Formula	Case	Theory	Remark	Isotropic component of the ¹⁷⁷Hf hyperfine tensor [MHz]	Dipolar ¹⁷⁷Hf hyperfine coupling constant T (A∥ = a_iso + 2T) [MHz]
baddeleyite-type hafnia	O vacancy next to substitutional W on the Hf site (VO–WHf), charge +2, spin 1, on the O site with 3 Hf at a mean 2.08 Å, about C1 symmetry, nucleus: Hf with 7 O at 2.04 to 2.35 Å, 3.48 Å from the atom with the most spin	HSE	hardly checked against measurements for such a metal; the isotropic part lacks core polarization	12.2	0.56